## B4 zinc oxide, Pb_Zn, in its lowest form at each charge
DFT (r2SCAN) results
remark: not checked against measurements
relaxation volume (charge 0): 13.8 Å³
slope of the formation energy with tensile biaxial strain in the (001) plane (charge 0): -115 meV/%
slope of the formation energy with tensile strain under uniaxial stress along [100] (charge 0): -30 meV/%

## 2H-MoS2 (P63/mmc) with Re on 4.17% of the Mo sites (7.7×10²⁰ cm⁻³), bulk layered crystal, periodic array of neutral dopants, at the undoped r2SCAN+rVV10 lattice, no spin-orbit coupling
TASK on r2SCAN+rVV10 geometries results
remark: not checked against measurements; the sampled k-points may miss some valleys
Fermi level above the conduction band edge (undoped host with as many electrons in jellium): 0.035 eV